Task: estimate the PBEsol result for tetragonal Zr2NbCN2 (I4/mmm).
Answer: mean atomic volume 11.6 Å3/atom

Task: estimate the PBEsol result for the (100) surface of K2AgAuS2 (C2/m) (12.1 Å film).
Answer: E_surf 0.24 J/m^2

Task: estimate the HSE06 result for the (110) orthorhombic Ru2AgCu3 surface (Amm2) (4.4 Å thick film).
Answer: electronic density of states near the Fermi level (within about 0.2 eV) 0.475 states/eV per atom

Task: estimate the MGGAC result for a neutral Ti-on-Ge antisite in Na2TiGeO5 (P4/nmm) (36-atom cell).
Answer: theoretical largest eigenvalue gap in the neighborhood of the Fermi level 4.182 eV and theoretical energy gap between occupied and unoccupied states 4.182 eV

Q: What does PBEsol give for the (010) surface of Co5Pt6Cu (Cmmm) (17.1 Å film)?
A: The theoretical band gap E_g is 0.00 eV.

Task: estimate the r²SCAN+rVV10 result for the (11-20) rhombohedral CoPt2Ni4 surface (R3m) (3.9 Å thick film).
Answer: magnetic moment per atom 0.95 μB/atom

Q: What does MS1 give for a (001) slab of TiMoAl4 (film thickness ca. 12 Å, Miller indices {001} in the underlying tetragonal lattice, Nb substitution at the outermost Ti positions)?
A: The vacuum work function is 4.02 eV.

Q: What does HSE12 give for the (100) tetragonal Y2Zn2Al surface (P4/mbm) (6.9 Å thick film)?
A: The electronic density of states near the Fermi level (within about 0.2 eV) is 0.603 states/eV per atom.

Task: estimate the HSE06 result for the (100) surface of Fe2Co5Si (Pbam) (12.0 Å film).
Answer: vacuum work function 4.01 eV

Q: What does optB88-vdW give for a (0001) slab of Sc6Sn2O (about 10 Å thick, orientation given in the ordered crystal's axes, with yttrium in place of the outermost scandium)?
A: The vacuum work function is 3.73 eV.

Q: What does HSE06 give for the (110) tetragonal La5Cu4Zn surface (P4/mmm) (10.2 Å thick film)?
A: The theoretical band gap E_g is 0.00 eV.

Task: estimate the MACE-MPA-0 (machine-learned potential) result for tetragonal Ba2Cu3BiO6 (P4/mmm).
Answer: elastic stiffness coefficient c44 12.70 GPa, Poisson's ratio (Voigt–Reuss–Hill average) 0.316, longitudinal sound velocity v_l (polycrystalline) 3.970 km s⁻¹, aggregate shear-wave velocity V_S 2.061 km s⁻¹ and θ_D from the mean sound velocity 272.9 K

Task: estimate the optPBE-vdW result for Nb-site Ti (next to 2 Nb, 4 Ni and 6 Rh) in orthorhombic NbRhNi (Amm2) (doped with 25% titanium).
Answer: electronic density of states near the Fermi level (within about 0.4 eV) 0.742 states/eV per atom

Task: estimate the r²SCAN result for monoclinic ordered CsPbI0.5Br2.5 (Cm).
Answer: ρ 4.963 g/cm³, avg. NN distance r_NN 3.173 Å, a-axis length 15.29 Å, lattice parameter b 4.572 Å, c-axis lattice parameter 11.55 Å and lattice angle β of the conventional cell 90.44 degrees

Task: estimate the r²SCAN+D3(BJ) result for an isolated sheet of trigonal MnS2O6F2 (manganese(II) fluorosulfate) (P-3) (number of layers: 2).
Answer: ionization potential 6.56 eV

Task: estimate the r²SCAN+SOC result for the (11-20) Ti2InN MAX phase surface (6.1 Å thick film).
Answer: vacuum work function 3.47 eV

Task: estimate the LDA result for a neutral Ti vacancy (16-fold site) in Ti4V9 (R-3m) (52-atom cell, Ti-rich) (remark: doubtful: it includes the strain energy of another functional's geometry).
Answer: defect formation energy 4.24 eV

Q: What does PBEsol give for the (11-20) rhombohedral ordered In0.25Al0.75Sb surface (R3m) (11.1 Å thick film)?
A: The theoretical E_g (direct) is 0.884 eV.

Q: What does HSE06 give for a (001) slab of Ru2Co3 (~13 Å thick ({110} of the parent cubic lattice), outermost Ru replaced by Ir) (remark: doubtful)?
A: The vacuum work function is 4.68 eV.

Task: estimate the PET-MAD-S 1.6 (machine-learned potential) result for N-site C in tetragonal CaNiN (calcium nickel nitride) (P4_2/mmc) (substitution level 1/8).
Answer: substitutional energy 1.99 eV

Q: What does HSE06 give for W substituting for Ge in MnCoGe (P63/mmc) (1 in 12) (remark: doubtful: it includes the strain energy of another functional's geometry)?
A: The substitutional energy is 3.74 eV.

Task: estimate the r²SCAN result for a neutral Al antisite on the Ta site in cubic TaAl7 (Fm-3m) (64-atom cell, Al-rich growth conditions) (remark: doubtful).
Answer: defect formation energy -0.47 eV

Task: estimate the r²SCAN result for tetragonal ordered In0.25Ga0.75As0.5Sb0.5 (P-4m2) (remark: doubtful: the gap is so narrow that the bands may be crossed or inverted).
Answer: theoretical band gap E_g 0.12 eV

Task: estimate the PBEsol result for Pb-site In (6-fold site) in tetragonal Pb3O4 (red lead) (P4_2/mbc) (substitution level 1/12).
Answer: theoretical largest eigenvalue gap in the neighborhood of the Fermi level 1.234 eV and theoretical energy gap between occupied and unoccupied states 0.000 eV
In experiments on undoped Pb3O4 (red lead, P42/mbc), the band gap is 2.14 eV.